We ran r²SCAN+rVV10 on a neutral V_N center in Ti₂AlN in Cmcm (-0.5% biaxial strain in the (101̄0) plane of the ordered structure, 32-atom supercell) and found that its mean density of states in a window of roughly ±0.4 eV centred on E_F is 0.511 states/eV per atom.

We ran r²SCAN on Ti₃MoN₂ in Imm2 and found that its mean atomic volume is 12.5 Å³ per atom.

When the B2 TiCo (110) surface (4.2 Å thick film) is calculated with vdW-DF (remark: doubtful: it includes the strain energy of another functional's geometry), the γ_surf is 1.85 J m-2.

When a 2D slab of In₅GaTe₄Se₂ is calculated with AM05, the IP is 5.33 eV.

We ran r²SCAN on a neutral Oᵢ center in LiCr₃O₈ in Pnnm (48-atom supercell, referenced to the pure elements) (remark: not the ground state) and found that its formation enthalpy is 1.64 eV.

When a 2D slab of TiPtSe₂Te₂ in Cm (1-layer slab) is calculated with LDA, the cleavage energy is 0.35 J m-2.

When a 2D slab of beta-GaS (1-layer slab) is calculated with HSE06@PBE, the IP is 6.85 eV. Experiment gives GaS (P63/mmc) an ionisation energy of 6.5 eV.

When InTe in R3m is calculated with PBE+D3(BJ) (remark: doubtful: the gap is so narrow that the bands may be inverted), the electron band mass is 0.05 m_e. As measured, InTe (tetragonal, I4/mcm) has an electron mass of 0.09 m_e.

When the Pt₃Pd₂ (100) surface in C2/m (4.0 Å thick film) is calculated with PBEsol, the average nearest-neighbour interatomic distance is 2.654 Å, the height difference between the highest and lowest nuclei in the film is 2.964 Å and the smallest interatomic separation is 2.638 Å.

When the (10-10) surface of ZrN in P63/mmc (11.1 Å film) is calculated with LDA (remark: doubtful: it includes the strain energy of another functional's geometry), the γ_surf is 2.57 J m-2.

We ran PET-OMAD-S (machine-learned potential) on the Sn₂S₃Te (110) surface in Imm2 (5.4 Å thick film) and found that its γ_surf is 0.28 J m-2.

We ran r²SCAN on a neutral V_Sn center (site 2 of 2) in Sn₃Si₄Ge₇ in I4̄m2 (28 atoms/cell) (remark: doubtful) and found that its total magnetization of the cell is 0.482 μB and its maximum site-projected spin moment is 0.038 μB.

When the beta-NaS (112̄0) surface (4.5 Å thick film) is calculated with HSE06, the theoretical band-gap energy is 2.90 eV.

We ran r²SCAN on the (100) surface of TiNbSi4 in Pmma (3.6 Å film) (remark: doubtful: it includes the strain energy of another functional's geometry) and found that its γ_surf is 1.71 J m-2.

When a neutral Sb_Ni center (site 1 of 2) in SbNiO₃ in R3 (40 atoms/cell) is calculated with RPBE, the theoretical maximum gap around the Fermi energy is 0.721 eV and the theoretical ε(lowest unoccupied) − ε(highest occupied) is 0.000 eV.

We ran r²SCAN on AlHfZrNbO₈ in I4̄ and found that its E_form is -3.47 eV/atom.